First-principles data

Formula; Symmetry; Case; Method; Frequency below which heat is carried (50%) [cm-1]; Frequency below which heat is carried (90%) [cm-1]
K2Zr(BO3)2; R-3m; T = 600 K; r²SCAN; 78; 265
BiPtScO6; P42nm; T = 600 K; r²SCAN; 62; 130
cubic terbium(III) oxide; -; T = 600 K; r²SCAN; 47; 113
La2Zr2O5Se2; I4/mmm; T = 600 K; r²SCAN; 60; 267
CdInSbTe; R3m; T = 300 K; r²SCAN+rVV10; 27; 59
CaBi2O4; C2/m; at 300 K; r²SCAN+rVV10; 50; 228
Ba2CaMgAl2F14; C2/c; at 300 K; r²SCAN; 49; 260
Al2SbP; P-4m2; T = 600 K; r²SCAN+rVV10; 63; 138